Within transition-state theory on r2SCAN+rVV10 (no better than guessing on published processes), the initial uptake of bis(cyclopentadienyl)ruthenium after the inhibitor acetic acid (100 Pa; a layer with a one-molecule gap in each cell wherever it stays, which leaves SiOCH with none) on bare Cu(111) vs. methylated amorphous SiO₂ standing in for SiOCH, σ(Si-CH₃) = 2.8 nm⁻², σ(OH) = 1.4 nm⁻² (precursor pressure at the surface 10 Pa) (remark: this method missed its lab check on sticking probabilities; first steps on ideal surfaces, not a film's selectivity; one patch of a glass that a learned potential made; the slab may have a lower form; this approach missed its lab check on selectivity; uptake on Cu(111) is rough; uptake on SiOCH may be too low) is found to have a log10 of the Cu(111)/SiOCH uptake rate ratio at 150 °C of 0.1, a log10 of the Cu(111)/SiOCH uptake rate ratio at 250 °C of -0.7 and a log10 of the Cu(111)/SiOCH uptake rate ratio at 350 °C of -1.2.